Simulation summary

With r²SCAN, we obtain for an O atom (bonded to 2 Ga and 1 Zn; 2.78 Å from the defect) at an O vacancy holding one H (charge +1; as H on metal; the missing O was bonded to 2 Ga and 2 Zn; nearest metals Zn at 1.6 Å, Zn at 2.2 Å, Ga at 2.3 Å, Ga at 2.6 Å and Ga at 3.5 Å) in amorphous InGaZnO4 (cooled at 3 K/ps) (remark: not checked against measurements; a learned potential made the glass; without the cell's charged background, about 0.2 eV higher per unit of positive charge; with the core hole its sign may differ) an O 1s binding energy shift without final-state effects, relative to the O average in the defect-free film of 0.12 eV and an O 1s BE shift (initial state only, same atom, defective minus pristine) of 0.02 eV.
Calculations on an O atom (bonded to 2 In and 2 Zn; 2.41 Å from the defect) at interstitial H (charge -1; as H on metal; nearest metals Zn at 1.6 Å, Zn at 1.9 Å, Zn at 2.1 Å, Zn at 2.3 Å and Zn at 3.0 Å) in amorphous In-Ga-Zn-O (In:Ga:Zn = 2:1:3) with r²SCAN (remark: not checked against measurements; a learned potential made the glass; usually not the lowest form at this charge; without the cell's charged background, about 0.2 eV higher per unit of positive charge; with the core hole its sign may differ) yield an O 1s binding energy shift without final-state effects, relative to the O average in the defect-free film of -0.65 eV and an O 1s BE shift (initial state only, same atom, defective minus pristine) of -0.41 eV.
With r²SCAN, we obtain for an O atom (bonded to 1 In and 3 Zn; 3.11 Å from the defect) at an O vacancy (charge 0; the missing O was bonded to 2 In and 2 Zn; nearest metals Zn at 2.1 Å, In at 2.3 Å, Zn at 2.3 Å, In at 2.5 Å and Zn at 2.9 Å) in amorphous In-Ga-Zn-O (In:Ga:Zn = 5:1:6) (remark: not checked against measurements; a learned potential made the glass; it may ionize in a larger cell; with the core hole its sign may differ) an O 1s binding energy shift without final-state effects, relative to the O average in the defect-free film of 0.40 eV and an O 1s BE shift (initial state only, same atom, defective minus pristine) of 0.08 eV.
With r²SCAN, we obtain for an O atom (bonded to 3 Ga; to 4 Ga without the defect; 2.69 Å from the defect) at an O vacancy (charge +2; the missing O was bonded to 4 Ga; nearest metals Ga at 1.9 Å, Ga at 2.1 Å, Ga at 2.4 Å, Ga at 2.6 Å and Ga at 3.1 Å) in Ga2O3 with an amorphous structure (remark: not checked against measurements; a learned potential made the glass; without the cell's charged background, about 0.2 eV higher per unit of positive charge; with the core hole its sign may differ) an O 1s binding energy shift without final-state effects, relative to the O average in the defect-free film of -0.10 eV and an O 1s BE shift (initial state only, same atom, defective minus pristine) of -0.13 eV.
Calculations on an O atom (bonded to 2 In and 1 Ga; to 3 In and 1 Ga without the defect; 2.46 Å from the defect) at an O vacancy (charge +2; the missing O was bonded to 4 In; nearest metals In at 2.3 Å, In at 2.3 Å, In at 2.6 Å, In at 2.6 Å and In at 3.3 Å) in amorphous In-Ga-Zn-O (In:Ga:Zn = 4:2:3) with r²SCAN (remark: not checked against measurements; a learned potential made the glass; without the cell's charged background, about 0.2 eV higher per unit of positive charge; with the core hole its sign may differ) yield an O 1s binding energy shift without final-state effects, relative to the O average in the defect-free film of 0.11 eV and an O 1s BE shift (initial state only, same atom, defective minus pristine) of 0.50 eV.
Calculations on an O atom (bonded to 1 In and 2 Ga; to 1 In and 3 Ga without the defect; 1.81 Å from the defect) at interstitial H (charge -1; as a hydroxyl; nearest metals In at 2.4 Å, Ga at 2.5 Å, In at 2.5 Å, In at 2.7 Å and Ga at 3.0 Å) in amorphous In-Ga oxide (In:Ga = 1:1) with r²SCAN (remark: not checked against measurements; a learned potential made the glass; metals trap two of the electrons, and in HSE06 such forms are almost never as stable as charge +1; includes a lasting rearrangement of the glass; without the cell's charged background, about 0.2 eV higher per unit of positive charge; with the core hole its sign may differ) yield an O 1s binding energy shift without final-state effects, relative to the O average in the defect-free film of -0.42 eV and an O 1s BE shift (initial state only, same atom, defective minus pristine) of -0.37 eV.
Calculations on an O atom (bonded to 2 Ga and 1 Zn; 2.87 Å from the defect) at an O vacancy holding two H (charge +2; as one H on metal and a hydroxyl; the missing O was bonded to 1 In, 1 Ga and 2 Zn; nearest metals Ga at 1.7 Å, Zn at 2.1 Å, Zn at 2.3 Å, In at 2.8 Å and Ga at 3.5 Å) in amorphous In-Ga-Zn-O (In:Ga:Zn = 1:3:2) with r²SCAN (remark: not checked against measurements; a learned potential made the glass; without the cell's charged background, about 0.2 eV higher per unit of positive charge; with the core hole its sign may differ) yield an O 1s binding energy shift without final-state effects, relative to the O average in the defect-free film of 0.11 eV and an O 1s BE shift (initial state only, same atom, defective minus pristine) of -0.11 eV.
Calculations on an O atom (bonded to 2 In and 2 Zn; 2.50 Å from the defect) at an O vacancy (charge 0; the missing O was bonded to 2 In and 2 Zn; nearest metals Zn at 1.7 Å, In at 2.0 Å, In at 2.1 Å, Zn at 2.4 Å and In at 3.2 Å) in amorphous In-Ga-Zn oxide (In:Ga:Zn = 1:1:2) with r²SCAN (remark: not checked against measurements; a learned potential made the glass; with the core hole its sign may differ) yield an O 1s binding energy shift without final-state effects, relative to the O average in the defect-free film of 0.65 eV and an O 1s BE shift (initial state only, same atom, defective minus pristine) of 0.16 eV.
Calculations on an O atom (bonded to 1 In and 2 Ga; 3.46 Å from the defect) at an O vacancy (charge 0; the missing O was bonded to 3 In and 1 Ga; nearest metals In at 1.8 Å, Ga at 1.9 Å, In at 2.6 Å, In at 3.4 Å and In at 3.6 Å) in amorphous In-Ga-Zn-O (In:Ga:Zn = 2:1:1) with r²SCAN (remark: not checked against measurements; a learned potential made the glass; with the core hole its sign may differ) yield an O 1s binding energy shift without final-state effects, relative to the O average in the defect-free film of 0.25 eV and an O 1s BE shift (initial state only, same atom, defective minus pristine) of 0.10 eV.
Calculations on an O atom (bonded to 3 In and 1 Ga; 3.43 Å from the defect) at interstitial H (charge +1; as a hydroxyl; nearest metals Zn at 2.4 Å, Ga at 2.5 Å, In at 2.6 Å, In at 2.9 Å and Ga at 3.0 Å) in amorphous In-Ga-Zn oxide (In:Ga:Zn = 3:2:1) with r²SCAN (remark: not checked against measurements; a learned potential made the glass; without the cell's charged background, about 0.2 eV higher per unit of positive charge; with the core hole its sign may differ) yield an O 1s binding energy shift without final-state effects, relative to the O average in the defect-free film of 0.37 eV and an O 1s BE shift (initial state only, same atom, defective minus pristine) of 0.06 eV.
With r²SCAN, we obtain for an O atom (of a hydroxyl; neighbours Zn at 1.94 Å (which has 4 O), Zn at 1.97 Å (4 O), Zn at 2.09 Å (4 O); H at 1.015 Å; 1.02 Å from the defect) at interstitial H (charge +1; as a hydroxyl; nearest metals Zn at 2.4 Å, Zn at 2.5 Å, Zn at 2.5 Å, Zn at 2.5 Å and In at 2.6 Å) in a-InZnO (In:Zn = 1:3) (remark: not checked against measurements; a learned potential made the glass; without the cell's charged background, about 0.2 eV higher per unit of positive charge; with the core hole its sign may differ) an O 1s binding energy shift without final-state effects, relative to the O average in the defect-free film of 0.96 eV and an O 1s BE shift (initial state only, same atom, defective minus pristine) of 0.94 eV.
Calculations on an O atom (bonded to 2 In and 1 Ga; 2.67 Å from the defect) at interstitial H (charge -1; as H on metal; nearest metals In at 1.9 Å, In at 1.9 Å, Ga at 2.5 Å, Ga at 2.6 Å and In at 3.2 Å) in a-InGaO (In:Ga = 2:1) with r²SCAN (remark: not checked against measurements; a learned potential made the glass; usually not the lowest form at this charge; includes a lasting rearrangement of the glass; without the cell's charged background, about 0.2 eV higher per unit of positive charge; with the core hole its sign may differ) yield an O 1s binding energy shift without final-state effects, relative to the O average in the defect-free film of -0.19 eV and an O 1s BE shift (initial state only, same atom, defective minus pristine) of -0.25 eV.
With r²SCAN, we obtain for an O atom (bonded to 4 In; 3.25 Å from the defect) at an O vacancy (charge 0; the missing O was bonded to 3 In; nearest metals In at 1.5 Å, In at 1.8 Å, In at 3.0 Å, In at 3.6 Å and In at 3.7 Å) in In2O3 with an amorphous structure (remark: not checked against measurements; a learned potential made the glass; with the core hole its sign may differ) an O 1s binding energy shift without final-state effects, relative to the O average in the defect-free film of -0.19 eV and an O 1s BE shift (initial state only, same atom, defective minus pristine) of -0.16 eV.
With r²SCAN, we obtain for an O atom (bonded to 3 In and 1 Zn; 2.76 Å from the defect) at an O vacancy holding two H (charge +2; as one H on metal and a hydroxyl; the missing O was bonded to 4 In; nearest metals In at 2.0 Å, In at 2.1 Å, In at 2.4 Å, In at 2.6 Å and In at 3.5 Å) in a-InZnO (In:Zn = 1:1) (remark: not checked against measurements; a learned potential made the glass; without the cell's charged background, about 0.2 eV higher per unit of positive charge; with the core hole its sign may differ) an O 1s binding energy shift without final-state effects, relative to the O average in the defect-free film of 0.03 eV and an O 1s BE shift (initial state only, same atom, defective minus pristine) of 0.30 eV.
With r²SCAN, we obtain for an O atom (bonded to 3 In; 3.06 Å from the defect) at an O vacancy (charge +2; the missing O was bonded to 4 In; nearest metals In at 2.0 Å, In at 2.2 Å, In at 2.3 Å, In at 3.0 Å and Ga at 3.2 Å) in a-InGaO (In:Ga = 3:1) (remark: not checked against measurements; a learned potential made the glass; without the cell's charged background, about 0.2 eV higher per unit of positive charge; with the core hole its sign may differ) an O 1s binding energy shift without final-state effects, relative to the O average in the defect-free film of 0.05 eV and an O 1s BE shift (initial state only, same atom, defective minus pristine) of 0.35 eV.
With r²SCAN, we obtain for an O atom (bonded to 3 In; 3.60 Å from the defect) at interstitial H (charge -1; as a hydroxyl; nearest metals In at 2.6 Å, In at 2.8 Å, In at 2.9 Å, Ga at 3.0 Å and In at 3.1 Å) in amorphous In-Ga-Zn-O (In:Ga:Zn = 2:2:1) (remark: not checked against measurements; a learned potential made the glass; the structure isn't a minimum in HSE06; metals trap two of the electrons, and in HSE06 such forms are almost never as stable as charge +1; includes a lasting rearrangement of the glass; without the cell's charged background, about 0.2 eV higher per unit of positive charge; with the core hole its sign may differ) an O 1s binding energy shift without final-state effects, relative to the O average in the defect-free film of -0.23 eV and an O 1s BE shift (initial state only, same atom, defective minus pristine) of -0.02 eV.
With r²SCAN, we obtain for an O atom (bonded to 3 In and 1 Ga; 3.03 Å from the defect) at an O vacancy (charge 0; the missing O was bonded to 3 In; nearest metals In at 1.9 Å, In at 1.9 Å, In at 2.0 Å, Ga at 3.5 Å and In at 3.8 Å) in amorphous In-Ga-Zn oxide (In:Ga:Zn = 3:1:1) (remark: not checked against measurements; a learned potential made the glass; with the core hole its sign may differ) an O 1s binding energy shift without final-state effects, relative to the O average in the defect-free film of 0.49 eV and an O 1s BE shift (initial state only, same atom, defective minus pristine) of 0.08 eV.
With r²SCAN, we obtain for an O atom (bonded to 2 Ga and 1 Zn; 3.28 Å from the defect) at interstitial H (charge +1; as a hydroxyl; nearest metals Ga at 2.4 Å, Ga at 2.4 Å, Ga at 2.9 Å, Ga at 3.1 Å and Ga at 3.7 Å) in a-GaZnO (Ga:Zn = 1:1) (remark: not checked against measurements; a learned potential made the glass; without the cell's charged background, about 0.2 eV higher per unit of positive charge; with the core hole its sign may differ) an O 1s binding energy shift without final-state effects, relative to the O average in the defect-free film of -0.03 eV and an O 1s BE shift (initial state only, same atom, defective minus pristine) of -0.08 eV.
Calculations on an O atom (bonded to 2 In and 1 Ga; 3.92 Å from the defect) at interstitial H (charge +1; as a hydroxyl; nearest metals Zn at 2.2 Å, Ga at 2.4 Å, In at 2.5 Å, In at 2.8 Å and In at 2.9 Å) in amorphous In-Ga-Zn-O (In:Ga:Zn = 5:1:3) with r²SCAN (remark: not checked against measurements; a learned potential made the glass; without the cell's charged background, about 0.2 eV higher per unit of positive charge; with the core hole its sign may differ) yield an O 1s binding energy shift without final-state effects, relative to the O average in the defect-free film of -0.22 eV and an O 1s BE shift (initial state only, same atom, defective minus pristine) of 0.02 eV.
Calculations on an O atom (bonded to 3 Ga; 3.50 Å from the defect) at interstitial H (charge +1; as a hydroxyl; nearest metals Zn at 2.4 Å, Ga at 2.4 Å, In at 2.4 Å, Ga at 2.8 Å and In at 2.8 Å) in amorphous In-Ga-Zn-O (In:Ga:Zn = 1:2:1) with r²SCAN (remark: not checked against measurements; a learned potential made the glass; without the cell's charged background, about 0.2 eV higher per unit of positive charge; with the core hole its sign may differ) yield an O 1s binding energy shift without final-state effects, relative to the O average in the defect-free film of 0.69 eV and an O 1s BE shift (initial state only, same atom, defective minus pristine) of 0.01 eV.
Calculations on an O atom (bonded to 1 In and 3 Zn; 3.73 Å from the defect) at interstitial H (charge -1; as H on metal; nearest metals Zn at 1.5 Å, In at 2.2 Å, Zn at 2.5 Å, In at 2.6 Å and Zn at 2.8 Å) in a-InZnO (In:Zn = 1:2) with r²SCAN (remark: not checked against measurements; a learned potential made the glass; usually not the lowest form at this charge; includes a lasting rearrangement of the glass; without the cell's charged background, about 0.2 eV higher per unit of positive charge; with the core hole its sign may differ) yield an O 1s binding energy shift without final-state effects, relative to the O average in the defect-free film of 0.27 eV and an O 1s BE shift (initial state only, same atom, defective minus pristine) of 0.07 eV.